Simulation summary

r2SCAN run on NaB2NbO6 in R-3 finished: volume = 11 Å³ per atom
r2SCAN run on CuSiPS in R3m finished: formation energy = -0.4 eV per atom
PET-MAD-S 1.6 (machine-learned potential) run on Zn5Ga2Ag in #139 finished: shear modulus (Hill average) = 10.66 GPa, Young's modulus (Hill average) = 30.60 GPa, Poisson's ratio (Hill average) = 0.435, longitudinal speed of sound in a polycrystal = 3.447 km/s, transverse speed of sound in a polycrystal = 1.171 km/s, elastic Debye temperature = 159.6 K
MACE-MPA-0 (machine-learned potential) run on Mo4WNb3 in #123 finished: shear modulus (Hill average) = 92.12 GPa, Young's modulus (Hill average) = 249.0 GPa, elastic constant C11 = 507.6 GPa, elastic constant C12 = 162.4 GPa, elastic constant C13 = 165.5 GPa, elastic constant C33 = 513.6 GPa
LDA run on V4TiZr3Ge4 in #107 finished: density of states within about 0.4 eV of the Fermi level = 0.555 states/eV per atom
PET-OMat-S (machine-learned potential) run on RbCsHgTe in F-43m finished: formation energy = -0.8 eV per atom
M05-2X run on MgS in #129 finished: calculated band gap = 6.1 eV
M06-2X run on MgC2 in #136, -0.5% (001) biaxial strain finished: calculated smallest direct gap = 6.728 eV
r2SCAN run on NiRuCa2Ge2 in #115 finished: density of states within about 0.2 eV of the Fermi level = 0.578 states/eV per atom, Drude plasma energy (mean over directions) = 3.350 eV, Drude plasma energy (in the basal plane) = 3.405 eV, Drude plasma energy (along c) = 3.237 eV, resistivity times mean free path, ρλ (mean over directions) = 17.93 10⁻¹⁶ Ω m², resistivity times mean free path, ρλ (in the basal plane) = 16.98 10⁻¹⁶ Ω m²
LDA run on Ir2LaB2N in #139, +1.6% strain applied along the [001] axis finished: volume = 13 Å³ per atom
optB86b-vdW run on GaZn2Zr in #123 finished: volume = 16 Å³ per atom
r2SCAN+D4 run on ZnMg2I6 in #12, in the Mg2CdI6 lattice finished: calculated band gap = 2.8 eV